Simulation summary

Co₃OF₅ (Cm, #8)
functional: r²SCAN+U
VBM offset between the two spin channels: 0.19 eV
opposite-spin conduction band edge above the CBM: 2.19 eV

rubidium yttrium protactinium telluride Rb₂Y₂PaTe₆ (C2/m, #12)
functional: r²SCAN+rVV10
VBM offset between the two spin channels: 0.88 eV
opposite-spin conduction band edge above the CBM: 0.10 eV

KVP₄O₁₂ (C2/m, #12)
functional: r²SCAN+U
VBM offset between the two spin channels: 1.55 eV
opposite-spin conduction band edge above the CBM: 1.24 eV

Tl₂U₃SbO₁₂ (C2/m, #12)
functional: r²SCAN+U
VBM offset between the two spin channels: 0.89 eV
opposite-spin conduction band edge above the CBM: 0.01 eV

C₁₀H₁₀MnN₈O₆ (P1̄, #2)
functional: r²SCAN+rVV10
VBM offset between the two spin channels: 1.24 eV
opposite-spin conduction band edge above the CBM: 0.02 eV

lithium nickel tin oxide Li₅Ni₃Sn₂O₁₀ (P1̄, #2)
functional: r²SCAN+U
VBM offset between the two spin channels: 0.62 eV
opposite-spin conduction band edge above the CBM: 2.18 eV

rubidium cerium bromide Rb₃CeBr₆ (P2₁/c, #14)
functional: r²SCAN+U
VBM offset between the two spin channels: 1.52 eV
opposite-spin conduction band edge above the CBM: 0.86 eV

lithium uranium fluoride Li₂UF₆ (P3̄1m, #162)
functional: r²SCAN+U
VBM offset between the two spin channels: 3.67 eV
opposite-spin conduction band edge above the CBM: 0.68 eV

rubidium potassium nickel bromide Rb₃K₃NiBr₈ (R3̄m, #166)
functional: r²SCAN+U+rVV10
VBM offset between the two spin channels: 0.12 eV
opposite-spin conduction band edge above the CBM: 1.13 eV

rubidium scandium chromium telluride Rb₃Sc₂CrTe₆ (C2/m, #12)
functional: r²SCAN+rVV10
VBM offset between the two spin channels: 0.07 eV
opposite-spin conduction band edge above the CBM: 0.35 eV

potassium plutonium tin fluoride KPuSn₂F₈ (P1̄, #2)
functional: r²SCAN+U
VBM offset between the two spin channels: 1.61 eV
opposite-spin conduction band edge above the CBM: 0.37 eV

lead gallium uranium chloride PbGa₂UCl₈ (P2/m, #10)
functional: r²SCAN+rVV10
VBM offset between the two spin channels: 0.40 eV
opposite-spin conduction band edge above the CBM: 0.80 eV

zirconium vanadium oxide ZrVO₄ (I4₁/a, #88)
functional: r²SCAN+U
VBM offset between the two spin channels: 2.12 eV
opposite-spin conduction band edge above the CBM: 0.82 eV

aluminum americium selenide Al₂AmSe₄ (Cccm, #66)
functional: r²SCAN+rVV10
VBM offset between the two spin channels: 2.21 eV
opposite-spin conduction band edge above the CBM: 0.44 eV

Pt(SO₄)₂ (P2₁/c, #14)
functional: r²SCAN+rVV10
VBM offset between the two spin channels: 0.06 eV
opposite-spin conduction band edge above the CBM: 1.86 eV

Cr3(P2O7)2 (P-1)
functional: r²SCAN+U
VBM offset between the two spin channels: 1.88 eV
opposite-spin conduction band edge above the CBM: 0.83 eV

Sr2ZnInO5 (Cmc21)
functional: r2SCAN
VBM offset between the two spin channels: 0.17 eV
opposite-spin conduction band edge above the CBM: 2.37 eV

rubidium iron plutonium oxide Rb₂FePu₃O₁₂ (C2/m, #12)
functional: r²SCAN+U
VBM offset between the two spin channels: 0.41 eV
opposite-spin conduction band edge above the CBM: 0.35 eV

cobalt manganese oxide CoMn₃O₈ (P6₃mc, #186)
functional: r²SCAN+U
VBM offset between the two spin channels: 0.59 eV
opposite-spin conduction band edge above the CBM: 0.45 eV

CsUBS4 (P21/m)
functional: r2SCAN
VBM offset between the two spin channels: 0.62 eV
opposite-spin conduction band edge above the CBM: 0.85 eV

C12H8CuN10 (P21/c)
functional: r²SCAN+rVV10
VBM offset between the two spin channels: 0.23 eV
opposite-spin conduction band edge above the CBM: 1.06 eV

olivine NaYbGeO₄
functional: r2SCAN
VBM offset between the two spin channels: 0.40 eV
opposite-spin conduction band edge above the CBM: 2.93 eV

Ce(SO₄)(OH) (P2₁/c, #14)
functional: r²SCAN+U
VBM offset between the two spin channels: 2.43 eV
opposite-spin conduction band edge above the CBM: 0.75 eV

MnF3 (P321)
functional: r²SCAN+U
VBM offset between the two spin channels: 2.41 eV
opposite-spin conduction band edge above the CBM: 2.65 eV

calcium copper plutonium sulfide CaCuPuS₃ (Cmcm, #63)
functional: r2SCAN
VBM offset between the two spin channels: 1.03 eV
opposite-spin conduction band edge above the CBM: 0.66 eV

C₂₆H₂₄CuN₆O₆ (P1̄, #2)
functional: r²SCAN+rVV10
VBM offset between the two spin channels: 0.32 eV
opposite-spin conduction band edge above the CBM: 0.36 eV

Fe₅Sb(PO₄)₆ (P1, #1)
functional: r²SCAN+U
VBM offset between the two spin channels: 1.18 eV
opposite-spin conduction band edge above the CBM: 0.08 eV

Cs₂Co(SO₄)₂·6H₂O Tutton's salt
functional: r²SCAN+U
VBM offset between the two spin channels: 0.35 eV
opposite-spin conduction band edge above the CBM: 1.01 eV

U(C₂O₄)₂·2H₂O (C2/c, #15)
functional: r²SCAN+rVV10
VBM offset between the two spin channels: 1.73 eV
opposite-spin conduction band edge above the CBM: 0.94 eV

CuFeTeO₆ (P4₂nm, #102)
functional: r²SCAN+U
VBM offset between the two spin channels: 0.03 eV
opposite-spin conduction band edge above the CBM: 1.58 eV

yttrium niobium chloride YNb₆Cl₁₈ (R3̄, #148)
functional: r²SCAN+rVV10
VBM offset between the two spin channels: 1.05 eV
opposite-spin conduction band edge above the CBM: 0.78 eV

strontium tin vanadium oxide Sr₄Sn₃VO₁₂ (Fmmm, #69)
functional: r²SCAN+U
VBM offset between the two spin channels: 1.29 eV
opposite-spin conduction band edge above the CBM: 0.76 eV